DFT results

HSE06 on r2SCAN geometries predicts that an O atom (bonded to 1 Ga and 2 Zn; 2.86 Å from the defect) at interstitial H (charge +1; as a hydroxyl; nearest metals Ga at 2.3 Å, Zn at 2.6 Å, Zn at 2.8 Å, Ga at 3.3 Å and In at 3.5 Å) in amorphous InGaZnO4 of low density (5.24 g/cm³) (remark: such values missed their lab check; a learned potential made the glass) has a ¹⁷O C_Q of 5.75 MHz.